Simulation summary

According to r2SCAN+rVV10, the reaction Hf-O + NH3 → Hf-NH2 + H-O of one molecule with one Hf-O bond in HfAl2O5 in non-crystalline form (at one 2.12 Å bond picked as typical, with the attacked Hf bonded to 6 O, and the leaving O to 2 Al and 1 Hf at angles of 117° and 132° to the bond) (remark: not checked against measurements; a learned potential made the glass; other bonds change too; the search is unsure in glasses with a metal) has a pre-reactive complex energy relative to the separated reactants (free molecule and empty glass) of 0.35 eV. According to DFT (r2SCAN), a substitutional Pd impurity at the Zr site in monoclinic ZrO2 (#14) (net spin 1 μB at charge -3 and 0 μB at charge -4) (remark: it has rearranged away from the named sites; a lower electronic state was found; one vibration describes it poorly; such barriers missed their lab check, and real ones can be far lower) has a classical activation energy for electron capture at charge -3, from the CC diagram of 0.74 eV and a Marcus barrier for electron capture in charge state -3 of 0.20 eV.